Calculated properties

We ran HSE on Al3In2Ti3 (space group Amm2) (at the lattice parameters of Mg3Ti3In2) (remark: doubtful: the cells may be in different spin or electronic states, so their differences needn't come from the stated change) and found that its average DOS within approximately ±0.2 eV of the Fermi level is 0.488 states/eV per atom, its spin polarization P close to the Fermi level is -29.27 % and its maximum local spin moment is 1.063 μB.